DFT results

| Compound | Case | Method | Remark | Integrated IR absorption intensity per cell, polarised along the surface normal [km/mol] |
|---|---|---|---|---|
| (101)-oriented alpha-cristobalite SiO2 with 4.9 Q3 Si-OH surface sites per nm² | band of the bend of OH bonded to La and Si (mixed with the bend of OH bonded to Si; Si-O stretch of OH bonded to Si; one mode per cell) at the reacting site before the step La-O-H* + HfCl4 → La-O-HfCl3* + HCl (earlier: LaCp3 binds at O-H and loses Cp as CpH, then H2O replaces the grafted group's Cp with OH, releasing CpH (twice)), computational cell 1.6 nm² in area | GGA-PBEsol | not checked against measurements; other bonds also changed, which the equation doesn't show | 19 |